DFT results

Within DFT (r2SCAN), a Ga atom (with a share of the trapped electrons; neighbours O at 1.89, 1.95 and 1.97 Å; nearest metal Ga at 2.52 Å; 1.97 Å from the defect) at an O vacancy holding one H (charge -1; as H on metal; the missing O was bonded to 1 In and 2 Ga; nearest metals Ga at 1.3 Å, Ga at 2.0 Å, In at 2.2 Å, Ga at 3.5 Å and Ga at 3.6 Å) in amorphous In-Ga mixed oxide with a molar In-to-Ga ratio of 1:5 (remark: such values missed their lab check; a learned potential made the glass; metals trap two of the electrons, and in HSE06 such forms are almost never as stable as charge +1; the sign means little, as η is near 1) is found to have a C_Q(⁷¹Ga) of -29.3 MHz and an electric field gradient asymmetry parameter of 0.94.
Within HSE06 on r2SCAN geometries, a Ga atom (bonded to 5 O; to 4 O without the defect; 2.35 Å from the defect) at interstitial H (charge +1; as a hydroxyl; nearest metals Ga at 2.3 Å, Ga at 2.4 Å, Ga at 2.7 Å, Ga at 2.9 Å and Ga at 3.1 Å) in amorphous Ga-Zn mixed oxide with a molar Ga-to-Zn ratio of 5:1 (remark: such values missed their lab check; a learned potential made the glass) is found to have a C_Q(⁷¹Ga) of -10.0 MHz.
Within DFT (r2SCAN), a Ga atom (bonded to 4 O; 3.53 Å from the defect) at interstitial H (charge -1; as H on metal; nearest metals Ga at 1.6 Å, Ga at 3.3 Å, Ga at 3.4 Å, Ga at 3.5 Å and Ga at 3.5 Å) in amorphous Ga-Zn mixed oxide with a molar Ga-to-Zn ratio of 2:1 (remark: such values missed their lab check; a learned potential made the glass; usually not the lowest form at this charge) is found to have a C_Q(⁷¹Ga) of -14.7 MHz and an electric field gradient asymmetry parameter of 0.89.
A Ga atom (bonded to 4 O; to 5 O without the defect; 3.53 Å from the defect) at an O vacancy holding two H (charge 0; as two H on metals; the missing O was bonded to 2 Ga and 1 Zn; nearest metals Ga at 1.8 Å, Ga at 2.4 Å, Zn at 2.6 Å, Ga at 3.0 Å and Ga at 3.6 Å) in amorphous In-Ga-Zn oxide (In:Ga:Zn = 1:4:1) was studied in DFT (r2SCAN) (remark: such values missed their lab check; a learned potential made the glass; includes a lasting rearrangement of the glass), where its C_Q(⁷¹Ga) equals -26.3 MHz and its electric field gradient asymmetry parameter equals 0.66.